We ran r²SCAN on r²SCAN+rVV10 geometries on intact adsorbed TiF4 on clean Mo(110) (areal coverage of 0.89 per square nanometer) and found that its work function with the adsorbate is 5.05 eV.

When intact adsorbed tBuNH2 on Ir(111)-(2×2) with 0.25 ML of O in fcc sites (areal coverage of 0.98 per square nanometer) is calculated with r²SCAN on r²SCAN+rVV10 geometries, the work function with the adsorbate is 4.50 eV.

When reacted XeF2 (split into Xe (on Pt) and 2 × F (on Pt)) on bare Pt(111) (coverage 0.94 per nm²) is calculated with r²SCAN on r²SCAN+rVV10 geometries (remark: other products may be lower), the work function with the adsorbate is 6.07 eV.

We ran r²SCAN on r²SCAN+rVV10 geometries on reacted SiH(NMe2)3 (split into C6H18N3Si (on Pd) and H (on Pd)) on clean Pd(111) (areal coverage of 0.95 per square nanometer) (remark: other products may be lower) and found that its work function with the adsorbate is 3.66 eV.

We ran r²SCAN on r²SCAN+rVV10 geometries on intact adsorbed NH2 on bare W(110) (coverage 0.88 per nm²) (remark: at best metastable, as a reacted form is lower) and found that its work function with the adsorbate is 4.53 eV.

When reacted dicobalt hexacarbonyl tert-butylacetylene (split into C12H9Co2O6 (on O and Ru) and H (on Ru)) on Ru(0001)-(2×2) with 0.25 ML of O in hcp sites (areal coverage of 0.57 per square nanometer) is calculated with r²SCAN on r²SCAN+rVV10 geometries (remark: other products may be lower), the work function with the adsorbate is 5.28 eV.

We ran r²SCAN on r²SCAN+rVV10 geometries on reacted SiMeCl3 (split into CH3Cl2Si (on Si and Ti) and Cl (on Ti)) on pristine (001) facet of C54-type TiSi2 (areal coverage of 0.64 per square nanometer) (remark: the thin slab distorts; the surface is metastable, as it has a lower form; other products may be lower) and found that its work function with the adsorbate is 3.80 eV.

When intact adsorbed PF3 on clean Cu(111) (areal coverage of 1.14 per square nanometer) is calculated with r²SCAN on r²SCAN+rVV10 geometries, the work function with the adsorbate is 4.81 eV.